Simulation summary

crystal  space group  system  functional  remark  result
monoclinic (P21/c) ZrO2 with Ta on 12.5% of the cation sites and N on 6.25% of the anion sites  -  stress-free, one quasi-random Zr28Ta4O60N4 cell  HSE06 hybrid DFT  not checked against measurements  orientationally averaged ε_∞ 4.80
isolated neutral He–Mg atom pair  -  minimum-energy electronic state among those found  scalar-relativistic r2SCAN  -  ΔE from the lowest to the next-lowest electronic configuration found at R = 0.05 Å 0.56 eV; ΔE from the lowest to the next-lowest electronic configuration found at R = 0.07 Å 0.73 eV; ΔE from the lowest to the next-lowest electronic configuration found at R = 0.1 Å 0.42 eV; ΔE from the lowest to the next-lowest electronic configuration found at R = 0.125 Å 0.34 eV; ΔE from the lowest to the next-lowest electronic configuration found at R = 0.15 Å 0.35 eV; ΔE from the lowest to the next-lowest electronic configuration found at R = 0.2 Å 0.47 eV
amorphous indium-gallium oxide (3:1 In:Ga)  -  H atom (of a hydroxyl; nearest O at 0.975 and 2.03 Å; its O has In at 2.22 Å (which has 6 O), In at 2.26 Å (6 O), In at 2.60 Å (7 O)) at interstitial H (charge +1; as a hydroxyl; nearest metals In at 2.6 Å, In at 2.7 Å, In at 2.8 Å, Ga at 2.9 Å and In at 3.5 Å)  LAK on r2SCAN geometries  such values missed their lab check, which had only other elements; a learned potential made the glass  quadrupolar coupling C_Q(²H) 0.270 MHz; quadrupolar asymmetry parameter η_Q 0.02
CH2CH* → CH2C* + H* on the Al-terminated Al3Ti(110) surface  -  -  rev-vdW-DF2  not checked against measurements  reaction energy for separately adsorbed reactants and products 0.01 eV
single antimony atom on free-standing graphene with a divacancy whose 4 rim carbons each carry one H  -  -  rev-vdW-DF2 on r2SCAN+rVV10 geometries  the same calculation in r2SCAN+rVV10 missed its lab check  adsorption energy at the most stable site, relative to the isolated atom (positive = bound) 0.37 eV; penetration transition-state energy vs. free atom 2.34 eV; relative energy of the deepest site (zero: adatom on pristine sheet) -0.19 eV; energy difference between the penetration transition state and an adatom on the pristine sheet, positive if the transition state is higher 2.52 eV
molybdenum interstitial in amorphous Ta2O5  -  averaged over the lowest-energy site in each cell  HSE06 on r2SCAN geometries  not checked against measurements; a learned potential made the glass  (+6/+5) CTL above the VBM 2.14 eV; (+5/+4) CTL above the VBM 2.73 eV; (+4/+3) CTL above the VBM 3.32 eV; (+3/+2) CTL above the VBM 3.52 eV; (+2/+1) CTL above the VBM 3.90 eV; (+1/0) CTL above the VBM 4.26 eV
h-BN on monolayer MoS2  -  model's 126 B atoms bonded to three N in the h-BN in a stack  PBEsol on HSE06+D3(BJ) geometries  atoms' shifts narrowly missed their lab check; one small model of the interface  mean initial-state B 1s binding-energy shift (relative to the mean line inside the h-BN) 0.00 eV; lowest initial-state B 1s binding-energy shift (relative to the mean line inside the h-BN) -0.02 eV; highest initial-state B 1s binding-energy shift (relative to the mean line inside the h-BN) 0.02 eV
gaseous AlMe(iBu)⁺  -  singlet, cation of: isobutyl(methyl)aluminium  ωB97X-D3(BJ)  -  Al(center)–C(ligand) distance 1.908 Å; θ(C–Al–C) 174 degrees
clean (110) surface of molybdenum  -  Si atom (bonded to 2 H and 2 Cl, and to 3 Mo of the surface) of intact adsorbed SiH2Cl2, adsorbed at an areal density of 0.89/nm²  RPBE ΔSCF on r2SCAN+rVV10 geometries  its lab check passed, but had no case like this; at best metastable, as a reacted form is lower  Si 2p3/2 core-level binding energy relative to E_F (calibrated against one experimental peak) 101.00 eV
NiCl2(s)  R-3m  etch reaction NiCl2(s) + 2 Hdmae(g) → Ni(dmae)2(g) + 2 HCl(g) (dmae = 2-dimethylaminoethoxide)  HSE06-D3(BJ)//r2SCAN+rVV10  only r2SCAN+rVV10 has a lab check's verdict; another spin state is close in energy  overall energy of reaction per atom etched 2.65 eV
Mg and Sn co-doped wurtzite AlN (4.17% and 4.17% of cation sites, respectively)  -  relaxed lattice parameters and positions (zero stress), one Al44Mg2Sn2N48 SQS, no configurational averaging  DFT-LDA  -  c-axis longitudinal speed of sound under open-circuit conditions 10.40 km s⁻¹
O vacancy with added H and OH near the interface of amorphous SiO2 on amorphous InGaZnO4 (model 2)  -  5.7 Å from interface 1 on the amorphous SiO2 side  r2SCAN meta-GGA  one site in one model; a lower structure may be missing; not checked against measurements  ΔE of passivation exchanging atoms with molecular H2 and O2 (negative means exothermic), E_F = midgap of amorphous InGaZnO4 -4.32 eV; passivation reaction energy (negative if exothermic) from H2O (Fermi level at mid-gap of amorphous InGaZnO4) -1.83 eV
clean Si(001)-2×1  -  band of the Si-H stretch of SiH bonded to C and two Si (one mode per cell) at the reacting site after the step Si2H6(g) → Si2H5* + H* (at the two atoms of one dimer (bare Si and bare C)), 2.4 nm² cell  rev-vdW-DF2  the product may have lower forms  mean bond length ⟨r⟩ of the stretching bonds 1.505 Å
an adlayer of tmeda on Al/Ni-terminated NiAl(110)  -  0.94 nm² cell, tmeda: tetramethylethylenediamine  rev-vdW-DF2  -  work function at an adsorbate density of 1.1 nm⁻² 3.01 eV; mean Bader charge per adsorbate at 1.1 per nm² -0.21 e; work function at an adsorbate density of 2.1 nm⁻² 3.02 eV; mean Bader charge per adsorbate at 2.1 per nm² -0.14 e
amorphous InGaZnO4 (cooled at 3 K/ps)  -  O atom (bonded to 2 In and 1 Ga; 3.12 Å from the defect) at an O vacancy holding one H (charge -1; as H on metal; the missing O was bonded to 1 Ga and 2 Zn; nearest metals Ga at 1.8 Å, Zn at 2.0 Å, Zn at 2.7 Å, Ga at 3.0 Å and Ga at 3.3 Å)  LAK on r2SCAN geometries  such values missed their lab check; a learned potential made the glass; metals trap two of the electrons, and in HSE06 such forms are almost never as stable as charge +1; includes a lasting rearrangement of the glass  oxygen-17 quadrupolar coupling C_Q 4.05 MHz
rhodium monosilicide  Pnma, orthorhombic  freestanding [010]-oriented nanowire, 1.06 nm in diameter,, 20 atoms/cell, cell formula Rh10Si10  r2SCAN meta-GGA  partly reconstructed from the ideal cut  average relaxation-induced bond strain with respect to the ideal as-cut geometry -1.2 %; maximum transverse internuclear separation d_max in the wire 9.2 Å